- dimerized Si(100) (2×1) precovered with one H per dimer atom and loaded with an additional 3.4 HF per nm², recoil ejection of H from the surface, H knocked outward at 0° to the surface normal, starting 1.92 Å below the highest atom, 1 H-Si bond to the substrate, 1.18 nm² supercell at 0 K: DFT (r2SCAN) H–Si bond length to the surface before the recoil 1.49 Å, q<sub>Bader</sub> of the kicked H (before the kick) -0.60 e